OH-terminated α-cristobalite SiO2(101) with 4.9 single Si-OH groups per nm², band of the Si-O stretch of OH bonded to Si (mixed with the motion of the slab's own bonds; the lower in wavenumber of 2 such; one mode per cell) at the reacting site after the step O-SiMe3* + AlMe2(OiPr) → O-AlMe(OiPr)* + SiMe4 (earlier: SiMe3(NMe2) binds at O-H and loses NMe2 as HNMe2), 1.6 nm² supercell by rev-vdW-DF2 (remark: the product may have lower forms) -> average length of the bonds undergoing the stretching vibration 1.641 angstrom
β-Si3N4(0001) with surface densities of 6.0 nm⁻² for NH2 and 6.0 nm⁻² for NH, band of the N-C stretch of CH3 bonded to N (mixed with the N-C stretch of CH2 bonded to C and N; C-C stretch of CH3 bonded to C; one mode per cell) at the reacting site after the step N-Hf(NH2)(NEtMe)2* + NH3 → N-Hf(NH2)2(NEtMe)* + HNEtMe (earlier: Hf(NEtMe)4 binds at N-H and loses NEtMe as HNEtMe, then NH3 replaces the grafted group's NEtMe with NH2, releasing HNEtMe), 1.5 nm² supercell by rev-vdW-DF2 (remark: the product may have lower forms) -> average length of the bonds undergoing the stretching vibration 1.457 angstrom